According to RPBE on r²SCAN+rVV10 geometries, a shorted capacitor of wurtzite Al0.67Sc0.33N (0001) between Ti-ended TiN(111) electrodes (8 cation planes thick, ordered alloy with zigzag chains of the rarer cation, rock-salt TiN strained to fit the film, abrupt single-domain model, with Al in place of all the outermost cations at its top interface) (remark: not checked against measurements; the electrode is strained by up to 5.6%) has a ferroelectric modulation of the two-interface mean electron barrier (P↑ minus P↓) of -0.11 eV and an E$_{up}$ − E$_{down}$ per unit area of 0.14 J/m².